GGA-PBEsol gives a substitutional sodium atom in cubic carbon (C) in Fd$\bar{3}$m (charge state +1, 2 unpaired electrons) (remark: its small supercell probably lowers the symmetry; rough, as its spin state depends on the k-points; sensitive to a small gap between the defect's levels) an on-site force constant of Na (softest direction) of 16.0 eV/Å², an on-site force constant of Na (intermediate direction) of 16.4 eV/Å² and an on-site force constant of Na (stiffest direction) of 16.8 eV/Å².
HSE gives sodium substituting for silicon in β-silicon carbide (charge-neutral, N↑ − N↓ = 3) (remark: from a small supercell, whose images affect the defect strongly) an on-site force constant of Na (in any direction) of 7.9 eV/Å².